DFT results

Calculations on the (0001) surface of InCu3O2 in R-3m (film thickness 9.7 Å) with DFT (PBEsol) yield a mean distance to the closest neighbouring atom of 1.913 Å, a height difference between the highest and lowest nuclei in the film of 7.832 Å and a minimum atomic pair distance r_min of 1.809 Å.
Calculations on the (001) surface of B1 PbS (film thickness 11.8 Å) with DFT (PBEsol) yield a mean distance to the closest neighbouring atom of 2.720 Å, a height difference between the highest and lowest nuclei in the film of 8.747 Å and a minimum atomic pair distance r_min of 2.712 Å.
Calculations on a sheet of Pb4S3O with DFT (PBE) yield a mean distance to the closest neighbouring atom of 2.615 Å, a vertical distance between the top and bottom atoms of 2.417 Å, a unit-cell parameter a of 6.876 Å, a mean O–neighbor distance (4 nearest neighbors) of 2.510 Å and a mean S–neighbor distance (4 nearest neighbors) of 2.791 Å.
Calculations on the (0001) surface of Zr3CN in R-3 (film thickness 15.8 Å) with DFT (PBEsol) yield a mean distance to the closest neighbouring atom of 2.210 Å, a height difference between the highest and lowest nuclei in the film of 14.23 Å and a minimum atomic pair distance r_min of 2.081 Å.
With DFT (PBE), we obtain for the (100) surface of Nb2CN in Imm2 (film thickness 9.0 Å) a mean distance to the closest neighbouring atom of 2.152 Å, a height difference between the highest and lowest nuclei in the film of 7.306 Å and a minimum atomic pair distance r_min of 2.021 Å.
With DFT (PBE), we obtain for the (100) surface of BaSrHf2O6 in I-42m (film thickness 5.9 Å) a mean distance to the closest neighbouring atom of 2.116 Å, a height difference between the highest and lowest nuclei in the film of 4.766 Å and a minimum atomic pair distance r_min of 1.934 Å.
Calculations on the (11-20) surface of MgSiN2 in P3m1 (film thickness 7.7 Å) with DFT (PBEsol) yield a mean distance to the closest neighbouring atom of 1.771 Å, a height difference between the highest and lowest nuclei in the film of 6.781 Å and a minimum atomic pair distance r_min of 1.632 Å.
Calculations on the (001) surface of m-ZrO2 (film thickness 8.0 Å) with DFT (PBE) yield a mean distance to the closest neighbouring atom of 2.007 Å, a height difference between the highest and lowest nuclei in the film of 7.312 Å and a minimum atomic pair distance r_min of 1.979 Å.
Calculations on a sheet of 1T-SnSSe (N = 2 layers) with PBE+D3(BJ) yield a mean distance to the closest neighbouring atom of 2.642 Å, a vertical distance between the top and bottom atoms of 8.987 Å and an average interlayer spacing of 5.910 Å.
Calculations on the (010) surface of orthorhombic WP2 (film thickness 22.4 Å) with DFT (PBE) yield a mean distance to the closest neighbouring atom of 2.286 Å, a height difference between the highest and lowest nuclei in the film of 21.44 Å and a minimum atomic pair distance r_min of 2.158 Å.
With DFT (PBE), we obtain for the (110) surface of zinc-blende GaAs (film thickness 10.2 Å) a mean distance to the closest neighbouring atom of 2.482 Å, a height difference between the highest and lowest nuclei in the film of 8.627 Å and a minimum atomic pair distance r_min of 2.464 Å.
Calculations on the (010) surface of GeSi2N4 in P2_1/m (film thickness 6.0 Å) with DFT (PBE) yield a mean distance to the closest neighbouring atom of 1.698 Å, a height difference between the highest and lowest nuclei in the film of 4.967 Å and a minimum atomic pair distance r_min of 1.617 Å.
Calculations on the (10-10) surface of MgZn2-type ZrRe2 (film thickness 13.7 Å) with DFT (PBE) yield a mean distance to the closest neighbouring atom of 2.723 Å, a height difference between the highest and lowest nuclei in the film of 11.97 Å and a minimum atomic pair distance r_min of 2.538 Å.
With DFT (PBEsol), we obtain for the (11-20) surface of L11 CoPt in R-3m (8.0 Å film) a mean distance to the closest neighbouring atom of 2.505 Å, a height difference between the highest and lowest nuclei in the film of 6.629 Å and a minimum atomic pair distance r_min of 2.415 Å.
With DFT (PBEsol), we obtain for the (11-20) surface of HgZnSe2 in P3m1 (4.1 Å film) a mean distance to the closest neighbouring atom of 2.421 Å, a height difference between the highest and lowest nuclei in the film of 2.718 Å and a minimum atomic pair distance r_min of 2.370 Å.
Calculations on the (11-20) surface of Ga2AlAs2Sb in P3m1 (film thickness 8.2 Å) with r2SCAN meta-GGA yield a mean distance to the closest neighbouring atom of 2.469 Å, a height difference between the highest and lowest nuclei in the film of 7.176 Å and a minimum atomic pair distance r_min of 2.421 Å.
Calculations on the (110) surface of ScAgCdAl in F-43m (film thickness 4.7 Å) with DFT (PBEsol) yield a mean distance to the closest neighbouring atom of 2.858 Å, a height difference between the highest and lowest nuclei in the film of 3.007 Å and a minimum atomic pair distance r_min of 2.825 Å.
Calculations on the (100) surface of IrO2 in P4_2/mnm (film thickness 11.4 Å) with DFT (PBE) yield a mean distance to the closest neighbouring atom of 1.969 Å, a height difference between the highest and lowest nuclei in the film of 11.01 Å and a minimum atomic pair distance r_min of 1.954 Å.
Calculations on the (11-20) surface of Rb4IrAuC4 in P-3m1 (film thickness 8.3 Å) with DFT (PBE) yield a mean distance to the closest neighbouring atom of 2.116 Å, a height difference between the highest and lowest nuclei in the film of 5.685 Å and a minimum atomic pair distance r_min of 1.278 Å.
With DFT (PBEsol), we obtain for the (010) surface of InPb in C2/m (13.7 Å film) a mean distance to the closest neighbouring atom of 3.251 Å, a height difference between the highest and lowest nuclei in the film of 11.56 Å and a minimum atomic pair distance r_min of 3.222 Å.
With DFT (PBE), we obtain for the (100) surface of Pt3Ni4 in C2/m (film thickness 10.7 Å) a mean distance to the closest neighbouring atom of 2.523 Å, a height difference between the highest and lowest nuclei in the film of 9.933 Å and a minimum atomic pair distance r_min of 2.456 Å.
With DFT (PBEsol), we obtain for the (001) surface of orthorhombic PdSn (film thickness 12.6 Å) a mean distance to the closest neighbouring atom of 2.657 Å, a height difference between the highest and lowest nuclei in the film of 11.23 Å and a minimum atomic pair distance r_min of 2.639 Å.
With PBE+D3(BJ), we obtain for a sheet of 1T-TiSe2 (N = 5 layers) a mean distance to the closest neighbouring atom of 2.543 Å, a vertical distance between the top and bottom atoms of 26.75 Å and an average interlayer spacing of 5.903 Å.
With DFT (PBE), we obtain for the (010) surface of WMoGe2Si2 in Cmmm (film thickness 12.1 Å) a mean distance to the closest neighbouring atom of 2.593 Å, a height difference between the highest and lowest nuclei in the film of 11.30 Å and a minimum atomic pair distance r_min of 2.420 Å.